First-principles data

We ran HSE06 on monoclinic ordered Hg0.5Zn0.5Se0.5S0.5 (Cc) and found that its calculated band gap is 1.22 eV.